DFT results

DFT-r2SCAN predicts that a neutral Cu vacancy in KCu3Se2 in C2/m (Cu-rich) has an energy of formation of -0.18 eV.
r2SCAN+rVV10 gives PbCuF₆ in P-1 a maximum on-site magnetic moment of 0.80 Bohr magnetons, a magnetization of 0.11 T and a lowest energy among non-FM spin configurations, referenced to FM of 1 meV per magnetic atom.
DFT-r2SCAN gives the (01-1) face of Ni₃Pt₂ in P-1 a r²SCAN adsorption energy E_ads of molecularly adsorbed CH₄ of -0.09 eV.
DFT-r2SCAN predicts that P at infinite dilution in CuAl2-type FeGe₂ has a solution energy of P relative to its pure element of 0.06 eV, a solution energy of P referenced to its chemical potential at saturation of 0.85 eV, a ΔV_rel(P) of -2.3 Å³ and a change in heat of solution ΔH_sol on going from the elemental reference to saturation of 0.80 eV.